Calculated properties

Compound, Space group, Case, Method, Remark, Result
AsSn, -, "thin (100)-oriented layer, ~8 Å thick, outermost Sn replaced by Pb", GGA-PBEsol, -, work function 4.2 eV
WPt2, Immm, "Si substituting for W, 1 in 9", AM05, -, density of states within about 0.4 eV of the Fermi level 0.513 states/eV per atom
Co3NiAl4, P4/mmm, "Cu substituting for Co (site 2 of 2), 1 in 12", GGA-PBEsol, -, substitution energy 0.8 eV
HfSe, "I4₁md, No. 109", "Pb replacing Hf (Pb_Hf), site fraction 1/18", GGA-PBEsol, -, substitution energy 3.7 eV
In3Sn3Se8, R-3m, "neutral He interstitial, 28-atom cell", r²SCAN, -, largest shift of a host atom 0.039 Å
AgPt₄, "C2/m, No. 12", -, r²SCAN, -, volume 16 Å³ per atom
Pb₅S₃Se₃Sn, "P3m1, No. 156", "N replacing S (N_S) (site 1 of 3), site fraction 1/9", M06-SX, -, calculated widest gap near the Fermi level 0.582 eV; calculated gap between filled and empty levels 0.000 eV
AlRhU, "P6̄2m, No. 189", "Ni replacing Rh (Ni_Rh) (next to 6 Al and 3 U), site fraction 1/9", GGA-PBEsol, -, lattice constant a 6.719 Å; lattice constant c 4.097 Å; mean distance from the doped site to its 9 nearest neighbours 2.650 Å; change in volume per atom -0.634 %
HfInPd₂, "P4/mmm, No. 123", -, r²SCAN, -, lattice constant a 3.367 Å; lattice constant c 6.390 Å
Cr₂LaP₂, "I4/mmm, No. 139", -, HSE, -, calculated band gap 0.0 eV
Au₂Br₄K₅Rb, "C2, No. 5", -, HSE, -, mean distance from Rb to its 6 nearest neighbours 3.459 Å; mean distance from K to its 6 nearest neighbours 3.378 Å
Ba₂Sr₂Zn, -, "thin (001)-oriented layer, ~13 Å thick, indexed on the ordered crystal's axes, outermost Sr replaced by Eu", HSE, -, calculated band gap 0.0 eV
Ba₅Sr₄(100) surface, "I4/mmm, No. 139", slab thickness = 14.3 Å, r²SCAN, -, mean distance to the nearest neighbour 4.270 Å; distance between the film's outermost nuclei 12.48 Å; shortest distance between two atoms 4.212 Å
AlAs₃Ga₃P, "Pmm2, No. 25", "neutral Ga-on-P antisite defect (Ga_P), supercell of 32 atoms", GGA-PBEsol, doubtful, net spin moment of the cell 0.295 μB; largest spin moment on one atom 0.043 μB
Fr₂H₂Pt(100) surface, "I4/mmm, No. 139", slab thickness = 4.4 Å, MS-PBEl, -, electron affinity 0.9 eV
ordered In₀.₂₅Al₀.₇₅P(010) surface, "Cm, No. 8", slab thickness = 7.9 Å, DFT-LDA, -, electron affinity 4.0 eV